Crystal  Symmetry  Theory  Conduction-band density-of-states effective mass [m0]  NC (300 K) [per cm³]  Energy separation to the next conduction band of the same spin [eV]  DOS effective mass m*_DOS (holes) [m0]  Valence band effective density of states Nv at room temperature [per cm³]  Separation of the two highest valence bands in the VBM spin channel [eV]
Mn3Ta2O8  I4_1/a  r2SCAN+U  13  1.1e+21  0.10  19  2.1e+21  0.16